PBEsol run on F diffusion along the symmetric tilt grain boundary of hcp Ru with boundary plane (11-21) and tilt axis [1-100] (remark: the same calculation in r2SCAN missed its lab check) finished: energy of the substitutional F above the most stable state of F there = 0.00 eV, energy of the pair of substitutional F and a vacancy on Ru sites above the most stable state of F there = 1.13 eV, energy of the interstitial F above the most stable state of F there = 1.44 eV
PBEsol run on F diffusion along the Σ5 (001) twist grain boundary in bcc W (remark: the same calculation in r2SCAN missed its lab check) finished: energy of the substitutional F above the most stable state of F there = 0.54 eV, energy of the interstitial F above the most stable state of F there = 0.00 eV
r2SCAN run on F diffusion along the coincidence interface of Rh(111) with N-terminated wurtzite AlN(000-1), surface cell ratio 4:3, misorientation 30°, ε1 = -0.1% and ε2 = -0.1% in AlN (remark: this method missed its lab check; an idealized interface) finished: energy of the substitutional F above the most stable state of F there = 0.29 eV, energy of the pair of substitutional F and a vacancy on Rh sites above the most stable state of F there = 0.00 eV
RPBE run on F diffusion along the Σ3 (112)[1-10] symmetric tilt grain boundary in fcc Al (remark: the same calculation in r2SCAN missed its lab check) finished: energy of the substitutional F above the most stable state of F there = 0.00 eV, energy of the pair of substitutional F and a vacancy on Al sites above the most stable state of F there = 0.24 eV, energy of the interstitial F above the most stable state of F there = 0.06 eV
r2SCAN run on grain-boundary diffusion of F in the Σ9 (114)[1-10] symmetric tilt boundary of bcc Mo (remark: this method missed its lab check) finished: energy of the substitutional F above the most stable state of F there = 0.93 eV, energy of the interstitial F above the most stable state of F there = 0.00 eV